Calculated properties

| Crystal | System | Theory | Remark | Result |
|---|---|---|---|---|
| SiO₂(101) (α-cristobalite, 4.9 single silanols/nm²) | band of the antisymmetric C-H stretch of CH3 bonded to N (the lower in wavenumber of 2 such; 6 modes per cell) at the reacting site after the step O-Mo(NMe2)3* → O-MoH(NMe2)2* + MeN=CH2 (earlier: Mo(NMe2)4 binds at O-H and loses NMe2 as HNMe2), in-plane cell area of 1.6 nm² | rev-vdW-DF2 | such values missed their lab check in r2SCAN+rVV10; the product may have lower forms | harmonic vibrational frequency (intensity-weighted average) 2971 1/cm |
| (001) facet of monoclinic HfO₂ hydroxylated to 7.6 bridging OH sites per nm² | band of the bend of OH bonded to two Hf (mixed with the antisymmetric Hf-O stretch of O bonded to three Hf; the 3rd highest in wavenumber of 4 such; 2 modes per cell) at the reacting site after the step O-H* + O-HfCl3* → (O)2HfCl2* + HCl (earlier: HfCl4 binds at O-H and loses Cl as HCl; one surface proton had also moved), in-plane cell area of 1.1 nm² | PBEsol | not checked against measurements; the product may have lower forms | IR intensity per cell with the field normal to the surface 9.6 km/mol |